DFT results

Within r2SCAN, Be<sub>3</sub>GePN<sub>5</sub> (space group C2, #5) is found to have a formation energy from the elements of -1.0 eV atom⁻¹.

K<sub>2</sub>MgAu<sub>9</sub> (space group Pmm2, #25) was studied in PBEsol, where its formation energy from the elements equals -0.2 eV atom⁻¹.

PdIn2 (space group Im-3m) was studied in r2SCAN, where its formation energy from the elements equals -0.4 eV atom⁻¹.

Within HSE06, ordered Mg<sub>0.5</sub>Cd<sub>0.5</sub>S (space group P4<sub>1</sub>2<sub>1</sub>2, #92) is found to have a formation energy from the elements of -1.1 eV atom⁻¹.

NaAg3Ru4O12 (space group R-3m) was studied in r2SCAN, where its formation energy from the elements equals -0.9 eV atom⁻¹.

ScIn<sub>5</sub>GaAl<sub>5</sub>O<sub>18</sub> (space group Cm, #8) was studied in r2SCAN, where its formation energy from the elements equals -2.6 eV atom⁻¹.

YMnSi (space group P4/nmm, #129) was studied in SCAN, where its formation energy from the elements equals -0.6 eV atom⁻¹.

Within r2SCAN, Mg<sub>2</sub>Pt<sub>3</sub>Bi (space group P4/nmm, #129) is found to have a formation energy from the elements of -0.6 eV atom⁻¹.